Simulation summary

- TiC (Fm-3m), dissolved Ta, rich limits set by the pure elements or spontaneous vacancies, ignoring other compounds: PBEsol on r²SCAN geometries (remark: not checked against measurements; this route is in doubt) equilibrium activation energy of diffusion as an interstitial, from its most stable site (Ti-rich) 12.45 eV, equilibrium activation energy of diffusion as an interstitial, from its most stable site (C-rich) 13.11 eV